First-principles data

Al2ScLi (No. 225) by r2SCAN meta-GGA -> ΔEf -0.3 eV/atom